Simulation summary

amorphous In-Ga-Zn-O (In:Ga:Zn = 1:1:2), Zn atom (bonded to 4 O; 4.00 Å from the defect) at an O vacancy holding two H (charge +2; as one H on metal and a hydroxyl; the missing O was bonded to 2 In and 2 Zn; nearest metals Zn at 1.9 Å, In at 2.2 Å, In at 2.5 Å, Zn at 2.6 Å and Ga at 3.3 Å)
functional: r2SCAN meta-GGA
remark: not checked against measurements; a learned potential made the glass; without the cell's charged background, about 0.2 eV higher per unit of positive charge; with the core hole its sign may differ
initial-state ΔBE(Zn 1s) vs. the Zn mean in the defect-free film: 0.19 eV
initial-state Zn 1s core-level binding energy shift relative to the same atom in the defect-free structure: -0.01 eV

a-InGaZnO₄ cooled at a rate of 270 × 10¹² K/s, Zn atom (neighbours O at 1.93, 1.96, 2.17 and 2.38 Å; H at 1.66 Å; nearest metal In at 2.65 Å; 1.66 Å from the defect) at an O vacancy with one H 3.0 Å away (charge -1; as H on metal; the missing O was bonded to 1 In, 1 Ga and 1 Zn; the metals nearest to the vacant site are Zn at 1.6 Å, In at 2.0 Å, Ga at 2.5 Å, Zn at 3.1 Å and Zn at 3.5 Å)
functional: r2SCAN meta-GGA
remark: not checked against measurements; a learned potential made the glass; it may ionize in a larger cell; metals trap two of the electrons, and in HSE06 such forms are almost never as stable as charge +1; includes a lasting rearrangement of the glass; without the cell's charged background, about 0.2 eV higher per unit of positive charge; with the core hole its sign may differ
initial-state ΔBE(Zn 1s) vs. the Zn mean in the defect-free film: 0.65 eV
initial-state Zn 1s core-level binding energy shift relative to the same atom in the defect-free structure: 0.88 eV

amorphous oxide of In and Zn in the atomic ratio 1:2, Zn atom (bonded to 4 O; to 5 O without the defect; 2.98 Å from the defect) at interstitial H (charge +1; as a hydroxyl; nearest metals Zn at 2.3 Å, In at 2.7 Å, Zn at 2.8 Å, In at 2.9 Å and Zn at 3.0 Å)
functional: r2SCAN meta-GGA
remark: not checked against measurements; a learned potential made the glass; includes a lasting rearrangement of the glass; without the cell's charged background, about 0.2 eV higher per unit of positive charge; with the core hole its sign may differ
initial-state ΔBE(Zn 1s) vs. the Zn mean in the defect-free film: -0.31 eV
initial-state Zn 1s core-level binding energy shift relative to the same atom in the defect-free structure: -0.42 eV

amorphous Ga-Zn oxide (Ga:Zn = 1:5), Zn atom (bonded to 3 O; 3.53 Å from the defect) at an O vacancy holding one H (charge +1; as H on metal; the missing O was bonded to 1 Ga and 3 Zn; nearest metals Ga at 1.8 Å, Zn at 2.0 Å, Zn at 2.5 Å, Zn at 2.7 Å and Ga at 3.2 Å)
functional: r2SCAN meta-GGA
remark: not checked against measurements; a learned potential made the glass; without the cell's charged background, about 0.2 eV higher per unit of positive charge; with the core hole its sign may differ
initial-state ΔBE(Zn 1s) vs. the Zn mean in the defect-free film: 0.72 eV
initial-state Zn 1s core-level binding energy shift relative to the same atom in the defect-free structure: 0.07 eV

amorphous In-Zn oxide (In:Zn = 1:3), Zn atom (bonded to 4 O; 3.53 Å from the defect) at two interstitial H from a split H2 (charge 0; as one H on metal and a hydroxyl; the metals nearest to either H are Zn at 1.6 Å, Zn at 1.7 Å, Zn at 2.5 Å, Zn at 2.5 Å and In at 2.7 Å)
functional: r2SCAN meta-GGA
remark: not checked against measurements; a learned potential made the glass; includes a lasting rearrangement of the glass; with the core hole its sign may differ
initial-state ΔBE(Zn 1s) vs. the Zn mean in the defect-free film: 0.05 eV
initial-state Zn 1s core-level binding energy shift relative to the same atom in the defect-free structure: -0.15 eV

amorphous In-Ga-Zn oxide (In:Ga:Zn = 5:1:6), Zn atom (neighbours O at 1.91, 1.96, 1.98, 2.10 and 2.27 Å; nearest metal Zn at 2.83 Å; 2.67 Å from the defect) at interstitial H (charge +1; as a hydroxyl; nearest metals In at 2.6 Å, In at 2.6 Å, Zn at 2.7 Å, Zn at 2.7 Å and In at 3.0 Å)
functional: r2SCAN meta-GGA
remark: not checked against measurements; a learned potential made the glass; without the cell's charged background, about 0.2 eV higher per unit of positive charge; with the core hole its sign may differ
initial-state ΔBE(Zn 1s) vs. the Zn mean in the defect-free film: -0.54 eV
initial-state Zn 1s core-level binding energy shift relative to the same atom in the defect-free structure: -0.50 eV

amorphous In-Ga-Zn-O (In:Ga:Zn = 2:1:2), Zn atom (bonded to 4 O; 3.04 Å from the defect) at an O vacancy holding one H (charge -1; as H on metal; the missing O was bonded to 1 In, 1 Ga and 1 Zn; nearest metals Ga at 1.5 Å, Zn at 1.9 Å, In at 2.0 Å, Zn at 3.4 Å and Zn at 3.7 Å)
functional: r2SCAN meta-GGA
remark: not checked against measurements; a learned potential made the glass; it may ionize in a larger cell; metals trap two of the electrons, and in HSE06 such forms are almost never as stable as charge +1; without the cell's charged background, about 0.2 eV higher per unit of positive charge; with the core hole its sign may differ
initial-state ΔBE(Zn 1s) vs. the Zn mean in the defect-free film: 0.21 eV
initial-state Zn 1s core-level binding energy shift relative to the same atom in the defect-free structure: 0.18 eV

amorphous oxide of Ga and Zn in the atomic ratio 1:2, Zn atom (with a share of the trapped electrons; neighbours O at 2.00, 2.18 and 2.19 Å; nearest metal Ga at 2.52 Å; 1.5 Å from the defect) at an O vacancy (charge 0; the missing O was bonded to 2 Ga and 1 Zn; nearest metals Zn at 1.5 Å, Ga at 1.9 Å, Ga at 2.4 Å, Zn at 3.2 Å and Zn at 3.4 Å)
functional: r2SCAN meta-GGA
remark: not checked against measurements; a learned potential made the glass; with the core hole its sign may differ
initial-state ΔBE(Zn 1s) vs. the Zn mean in the defect-free film: 1.02 eV
initial-state Zn 1s core-level binding energy shift relative to the same atom in the defect-free structure: 0.66 eV